Calculated properties

transition-state theory on PBEsol predicts that a single Sb adatom at a B step (with a triangular microfacet) of Hf(0001) (remark: the same calculation in r2SCAN+rVV10 missed its lab check on barriers; only a scale, as the barrier is under 3 kT) has an on-terrace surface-diffusion hopping rate per path at 250 °C of 2e+11 s⁻¹ and an on-terrace surface-diffusion hopping rate per path at 400 °C of 3.2e+11 s⁻¹.
r2SCAN+rVV10 predicts that PH3 on Ge(110) terminated by one H atom per surface Ge atom (coverage 0.74 per nm², intact) (remark: not checked against measurements) has a ΔE_ads (negative means binding) of -0.15 eV.
PBEsol gives the Hf site occupied by Al in a stack of amorphous HfO2 between two TiN(001) contacts (3.2 Å from the electrode's outer plane at interface 1, in the amorphous HfO2, at a site bonded to 1 N + 5 O, 8.6×10¹³ per cm²) (remark: one site in one model; the defect moves or rebonds away from this site) an electron transfer to the electrode from the defect (QTAIM/Bader), number of electrons of -0.45 and a QTAIM atomic charge of Al of 2.52 e.
rev-vdW-DF2//r2SCAN+rVV10 predicts that the reaction O-Mg(C5H5)* + H2 → O-MgH* + CpH (co-reactant's ligand exchange; following O-H* + MgCp2 → O-Mg(C5H5)* + CpH; the grafted Mg is bonded to one O and one OH of the surface) on α-cristobalite SiO2(101) surface with 4.9 single silanol groups/nm² (1.63 nm² cell) (remark: not checked against measurements) has an initial-state adsorption energy ΔE_ads (negative if energetically favourable) of -0.05 eV, an energy of reaction ΔEr (reactants and products both separated) of 1.20 eV, an energy change on going from infinitely separated reactants to surface-bound products, before any desorb of 0.61 eV and an energy required to desorb the gaseous product of 0.60 eV.
PBEsol on HSE06 geometries gives V_{C}-Be_{C} in cubic diamond (C) (charge -1, spin 1/2, about Cs symmetry, nucleus: C with 4 C at 1.51 to 1.55 Å, 1.51 Å from the atom with the most spin) a carbon-13 contact hyperfine coupling of -12.5 MHz, a ¹³C anisotropic hyperfine parameter b (A∥ = a + 2b) of 1.02 MHz and a net spin within the atom's Voronoi cell of 0.002 electrons.
DD-RSH-CAM gives the point defect Zn_{Mg} in normal spinel Al2MgO4 (remark: this charge state isn't settled) a Zn–O nearest-neighbour bond length for charge +2 of 1.82 angstrom, an off-center displacement of Zn (charge state +2) of 0.48 angstrom, a Zn–O nearest-neighbour bond length for charge +1 of 1.88 angstrom, an off-center displacement of Zn (charge state +1) of 0.27 angstrom, a Zn–O nearest-neighbour bond length for charge 0 of 1.96 angstrom and an off-center displacement of Zn (charge state 0) of 0.00 angstrom.
optB88-vdW//rev-vdW-DF2 gives the reaction Al(acac)(CH3)* → Al(acac)* + CH3* on Ru(10-11) (acac: acetylacetonate) (remark: this method puts whole depositions too far uphill) a surface reaction energy ΔE, each adsorbate in its own cell of 0.13 eV.
harmonic transition-state theory on RPBE//rev-vdW-DF2 gives the reaction SiH2I2* → SiH2I* + I* on Si-terminated PtSi(011) (axes b < a < c) precovered with 6.3 I per nm² (1.58 nm² cell) (remark: the surface itself rearranges; the barrier may be too high, as the path starts above the reactants' lowest state; the layer rearranges into a higher form than its reference, and a lower one may exist; the reactant is unbound in this method, so this means little) a log10 of the forward rate constant in s⁻¹ at 200 °C of -17.1, a log10 of the forward rate constant in s⁻¹ at 300 °C of -12.0 and a log10 of the forward rate constant in s⁻¹ at 400 °C of -8.5.
HSE06 predicts that Ge_{La}-Al_{La} in hexagonal La2O3 (charge 0, spin 1/2, about C1 symmetry, nucleus: Al with 4 O at 1.77 to 1.86 Å, part of the defect, 3.21 Å from the atom with the most spin) (remark: this charge is never the stable one; the isotropic part lacks core polarization) has an a_iso(²⁷Al) of 7.93 MHz and a ²⁷Al dipolar hyperfine coupling b (A∥ = a_iso + 2b) of 1.50 MHz.
LC-ωPBE-D3(BJ)/SMD//B3LYP-D4 gives Hf–O bond cleavage in Hf(OH)3-OHf(OH)3 (a cluster model of HfO2) by aqueous NH2OH attacking through its O atom (3 further explicit waters, etchant at 1 mol/L, a path on which the metal first binds the new group) (remark: this method missed its lab check; includes the metal's uptake of water; the metal may hold too few waters; forms with a further bridge, which can be much lower, were left out) a free energy of the Hf–O bond-forming transition state TS1 relative to the isolated reactants at 25 °C of -69.8 kJ/mol, a Gibbs free energy of the intermediate (bond intact, new non-water ligand on the metal) relative to the separated reactants at 25 °C of -118.2 kJ/mol, a Gibbs free energy of TS2 (Hf–O bond cleavage) relative to the separated reactants at 25 °C of -65.2 kJ/mol and a ΔGPC relative to isolated reactants (T = 25 °C) of -84.1 kJ/mol.
r2SCAN predicts that V_{O}-Si_{Hf} in hafnon (HfO4Si) (in its lowest form at each charge) (remark: not checked against measurements) has a (-/0) level relative to the valence band maximum of 3.94 eV, a pressure coefficient of the energy separation from the VBM up to the (0/-1) level of 48 meV/GPa and a shift per unit pressure of the (0/-1) trap depth measured from the conduction band edge, EC − ET of -23 meV/GPa.
DD-PBE0 on HSE06 geometries predicts that Ge on Al's site next to Zn on Al's site in wurtzite AlN [P63mc] (charge -1, spin 1/2, about C1 symmetry, nucleus: Al with 4 N at 1.84 to 1.90 Å, 3.21 Å from the atom with the most spin) (remark: this charge is never the stable one) has a quadrupole coupling constant CQ(²⁷Al) of -4.39 MHz and a net spin within the atom's Voronoi cell of 0.015 electrons.
binary-encounter-Bethe (BEB) theory on G0W0 levels//ωB97X-D3(BJ) predicts that gaseous Al(OEt) (name: ethoxoaluminium) (remark: not checked against measurements) has an electron-impact ionisation rate coefficient for Maxwellian electrons at kT = 2 eV of 5.4e-16 m³/s, an electron-impact ionisation rate coefficient for Maxwellian electrons at kT = 3 eV of 3.5e-15 m³/s, an electron-impact ionisation rate coefficient for Maxwellian electrons at kT = 5 eV of 1.9e-14 m³/s and an electron-impact ionisation rate coefficient for Maxwellian electrons at kT = 10 eV of 8.8e-14 m³/s.
transition-state theory with Eckart tunneling on PW6B95-D3(BJ)//ωB97X-D3(BJ) predicts that the gas-phase abstraction Ni(Me-amd)2 + OH → Ni(CH3NC(CH2)NCH3)(Me-amd) + H2O (Me-amd: N,N'-dimethylacetamidinate) (remark: not checked against measurements; overstated, as the saddle lies below the reactants) has a log10 k_HPL at 100 °C (k in cm³/molecule/s) of -9.3, a log10 k_HPL at 200 °C (k in cm³/molecule/s) of -9.2, a log10 k_HPL at 300 °C (k in cm³/molecule/s) of -9.4 and a log10 k_HPL at 400 °C (k in cm³/molecule/s) of -9.9.
HISS gives P_In near the Al2O3/In-terminated InP(001) interface (0.9 Å into the InP from interface 1, the upper cation-terminated (001) face of InP against Al2O3, at a site bonded to 2 O + 2 P) (remark: one site in one model; includes a wider rearrangement of the stack; not converged with the cell's size; the same calculation in HSE06 missed its lab check) an effective Hubbard correlation energy U of the defect at charge -1 of 0.05 eV.
HSE06//r2SCAN+rVV10 gives initially bare α-MoO3(010), after replacing 1.5 O per nm² by S (1.29 nm² cell) (remark: the slab may be too thin) a valence band maximum of the slab's upper half relative to vacuum of -8.62 eV and an E_CBM − E_vac for the slab's top half of -5.93 eV.
dielectric-dependent range-separated hybrid r2SCAN gives OH on Se's site in free-standing monolayer SnSe (puckered) (remark: the defect holds the carrier little better than the perfect sheet does; an unsure charge correction; such values missed their lab check) a (2-/-) level relative to the valence band maximum of 2.15 eV, a (2-/-) level's depth below the conduction band minimum of 0.04 eV and an ε(-1/-2) vs. vacuum of -2.93 eV.
r2SCAN gives the point defect Mo_{Ga} in luzonite AlAs4Ga3 [P-43m] (an ordered alloy) (remark: this charge state isn't settled) a Mo–As nearest-neighbour bond length for charge 0 of 2.47 angstrom and an off-center displacement of Mo (charge state 0) of 0.01 angstrom.
r2SCAN predicts that an O atom (bonded to 4 Zn; 3.10 Å from the defect) at an O vacancy holding one H (charge -1; as H on metal; the missing O was bonded to 1 Ga and 3 Zn; nearest metals Ga at 1.8 Å, Zn at 2.6 Å, Zn at 2.6 Å, Zn at 2.7 Å and Ga at 2.8 Å) in amorphous Ga-Zn-O with Ga:Zn = 1:1 (remark: such values missed their lab check; a learned potential made the glass; metals trap two of the electrons; includes a lasting rearrangement of the glass; the sign means little, as η is near 1) has a ¹⁷O quadrupole coupling constant (C_Q) of -1.94 MHz and a ηQ of 0.90.
harmonic transition-state theory on optB88-vdW//rev-vdW-DF2 predicts that the loss of one H atom from adsorbed CH3NC(CH3)NCH2 to the Co/Si-terminated CoSi2(110) surface, leaving CH3NC(CH3)NCH* and H* (remark: the same calculation in rev-vdW-DF2 missed its lab check on barriers) has a log10 of the forward rate constant in s⁻¹ at 200 °C of 4.2, a log10 of the forward rate constant in s⁻¹ at 300 °C of 5.7, a log10 of the forward rate constant in s⁻¹ at 400 °C of 6.9, a log₁₀(k_−1/s⁻¹), reverse step, per site with θ = 1 for each reacting adsorbate, T = 300 °C of 9.6 and a log10 of the fraction of gas-phase collisions with the surface that lead to reaction at 300 °C of 0.0.
ωB97M-V/SMD//B3LYP-D4 predicts that the first intermediate of F⁻ attack on the Si-N bond of the silicon nitride cluster model Si(NH2)3-NH2 in aqueous solution (6 further explicit waters, etchant at 1 mol/L, associative path; at this point: adduct) has a Si(central)–N(leaving) Wiberg index of 0.63, an intrinsic atomic orbital partial charge on the central silicon atom of 1.72 e, an IAO atomic charge on the departing N atom of -1.00 e and a Si-F Wiberg bond order (new bond) of 0.35.
r2SCAN predicts that interstitial H near the interface of amorphous HfO2 on amorphous Al2O3 (5.8 Å into the amorphous HfO2 from interface 1, bonded to 1 O at charge +1, bonded to 3 Hf at charge -1) (remark: one site in one model; a metastable level in HSE06; the H stays a proton, with its electrons on the stack's own atoms; its depth differs with its charge; the same calculation in HSE06 missed its lab check) has an E(0/-1) − EV, with EV of amorphous HfO2 of 2.61 eV.
PBEsol on HSE06 geometries gives interstitial H (charge +1; 2.5 Å into the amorphous InGaZnO4 from the interface; nearest its centre are H at 0.0 Å, O at 1.0 Å and O at 1.7 Å) in a stack of a-SiO2 on a-InGaZnO4 (remark: atoms' shifts narrowly missed their lab check; one small model of the interface) a defect-induced initial-state O 1s core-level shift for one atom 1.0 Å from the defect center of 0.76 eV, a defect-induced initial-state O 1s core-level shift for one atom 1.7 Å from the defect center of 0.63 eV, an initial-state Zn 2p BE shift due to the defect for the atom with the lower of 2 distinct values 2.5 Å from its center of 0.17 eV, a defect-induced Zn 2p BE shift without final-state effects (one atom 2.5 Å from the defect center, higher signed value of the 2 site types there) of 0.26 eV, a defect-induced initial-state Zn 2p core-level shift for one atom 2.6 Å from the defect center of 0.19 eV and a defect-induced initial-state In 3d core-level shift for one atom 2.6 Å from the defect center of 0.22 eV.
LAK on r2SCAN geometries predicts that an O atom (bonded to 3 In; to 3 In and 1 Zn without the defect; 2.78 Å from the defect) at an O vacancy with one H 2.9 Å away (charge -1; as H on metal; the missing O was bonded to 3 In and 1 Zn; the metals nearest to the vacant site are In at 1.9 Å, In at 2.1 Å, Zn at 2.2 Å, In at 2.2 Å and In at 3.6 Å) in amorphous In-Ga-Zn oxide (In:Ga:Zn = 4:1:1) (remark: such values missed their lab check; a learned potential made the glass; it may ionize in a larger cell; metals trap two of the electrons, and in HSE06 such forms are almost never as stable as charge +1) has a ¹⁷O quadrupole coupling constant (C_Q) of 4.05 MHz.
ωB97M-V/C-PCM//B3LYP-D4 gives the aqueous oxidation of the Si-Sb bond of SiF3-SbH2 (a cluster model of antimony-doped silicon) by peracetic acid (3 further explicit waters, etchant at 1 mol/L, multistep oxidation) (remark: this method missed its lab check) an effective activation Gibbs energy at 25 °C (maximum rise above the lowest preceding minimum, reactants included) of 67.0 kJ/mol and a log10 of the pseudo-first-order Eyring rate constant per bond in s⁻¹ at 25 °C and 1 mol/L etchant of 1.1.
PBEsol ΔSCF on r2SCAN+rVV10 geometries gives a surface O atom (bonded to 3 Zn, and to Al of the adsorbate; 0.1 Å above the adsorbate-free surface's top heavy atom; one of 2 alike) beside the adsorbed product of the step AlMe3 → AlMe2* + Me* on clean wurtzite ZnO(10-10) (coverage 0.75 per nm²) (remark: its lab check passed, but had no case like this; the product may have lower forms) an O 1s core-level binding energy (CLBE, from the surface's pre-adsorption vacuum level, aligned to one measured peak) of 535.57 eV and an O 1s core-level shift with respect to the substrate line of -0.05 eV.
HSE06 gives the point defect Fe_{i} in m-HfO2 (net spin 3 μB at charge +3 and 4 μB at charge +2) (remark: a lower electronic state was found; the host also self-traps holes; such energies were too low in their lab check) a vertical emission energy for radiative capture of a hole by the defect in charge state +2 of 0.48 eV and a vertical photoionisation energy for hole release from charge state +3 of 3.20 eV.
r2SCAN predicts that brittle cleavage parallel to the (111) crystallographic plane of cubic SeZn [F-43m] (cut between atomic planes 2.45 Å apart, with Zn outermost on one side and Se on the other) (remark: not checked against measurements; may depend on the slab's thickness) has a Griffith work of fracture after relaxation in a 1×1 in-plane cell (both fracture surfaces together) of 2.56 J m-2, a sum of the unrelaxed surface energies of the two cleavage faces (γ1 + γ2) of 2.64 J m-2 and a rigid decohesion energy per bond crossing the cleavage plane of 2.29 eV.
transition-state theory with Eckart tunneling on PW6B95-D3(BJ)//ωB97X-D3(BJ) gives SiHCl3 + GeH2 → GeH3SiCl3 (insertion, gas phase) (remark: the same calculation in ωB97M-V missed its lab check on rates; a lower saddle may exist; overstated, as the saddle lies below the reactants; may be far slower at low pressure) a log10 k_HPL at 100 °C (k in cm³/molecule/s) of -11.9, a log10 k_HPL at 200 °C (k in cm³/molecule/s) of -12.2, a log10 k_HPL at 300 °C (k in cm³/molecule/s) of -12.5 and a log10 k_HPL at 400 °C (k in cm³/molecule/s) of -12.6.
r2SCAN predicts that Ta_{i} migration in cubic RuSi [Pm-3m] has a Ta magnetic moment in the lowest-energy configuration of 0 Bohr magnetons, a relaxation volume in the lowest-energy state of 32.6 Å3, a shortest Ta–Si interatomic distance in the most stable configuration of 2.61 angstrom and a shortest Ta–Ru interatomic distance in the most stable configuration of 2.66 angstrom.
LDA predicts that Hf0.5Zr0.5O2 (polar orthorhombic, No. 29) doped with Sc on 3.12% of cation sites and H on 1.56% of anion sites (stress-free, one quasi-random Zr16Hf15ScO63H cell, uniform polarization reversal with oxygen crossing the cation planes, through Pbcm) (remark: not checked against measurements) has a polarization switching barrier of 143.9 meV per formula unit, an energy of the switched state referenced to the as-built state, dopants staying on the same sites of 0.5 meV per formula unit and a Ps along c (ΔP/2) of 66.2 μC/cm2.
r2SCAN+rVV10 gives Mg_2 cluster on TiN(111) with F at 100% of the next-layer N sites (lowest heaped or upright form) (remark: an idealized termination) a minimum Mg–Mg distance within the cluster of 2.98 angstrom, a distance to the nearest surface F atom of 2.05 angstrom, a Σm_Hirshfeld over the cluster atoms (spin only) of 0.9 Bohr magnetons and an E_adh (vs. isolated cluster at its as-adsorbed geometry, positive if bound) of 0.88 eV.